transition-state theory on r2SCAN+rVV10 (no better than guessing on published processes) gives the initial uptake of HfCl4 after the inhibitor 1-hexyne (100 Pa; a layer with a one-molecule gap in each cell wherever it stays) on bare W(110) versus amorphous Si<sub>3</sub>N<sub>4</sub> with 4.3 NH<sub>2</sub> and 4.3 NH per nm² (10 Pa precursor partial pressure) (remark: this method missed its lab check on sticking probabilities; first steps on ideal surfaces, not a film's selectivity; one patch of a glass that a learned potential made; the limits are for a further step that takes 1 s or no time; the slab has a lower form; this approach missed its lab check on selectivity; uptake on Si3N4 may be too high; uptake on W(110) is rough) a lower limit of log10 of the uptake rate on W(110) over that on Si3N4 (250 °C) of -14.6, a lower limit of log10 of the uptake rate on W(110) over that on Si3N4 (350 °C) of -15.1, a upper limit of log10 of the uptake rate on W(110) over that on Si3N4 (250 °C) of -13.3 and a upper limit of log10 of the uptake rate on W(110) over that on Si3N4 (350 °C) of -11.9.